4H-silicon carbide, C_{Si}–Hᵢ pair, at a hexagonal (h) Si lattice site, total spin moment 0 μB in the +1 charge state and 1 μB in the 0 charge state, a metastable rather than ground state in the +1 charge state
functional: HSE06 hybrid DFT
remark: such barriers missed their lab check, and real ones can be far lower
classical capture barrier from the configuration-coordinate curves (electron capture at charge +1): 1.73 eV
Marcus capture barrier (electron capture at charge +1): 1.38 eV
classical capture barrier from the configuration-coordinate curves (hole capture at charge 0): 0.90 eV
Marcus capture barrier (hole capture at charge 0): 0.92 eV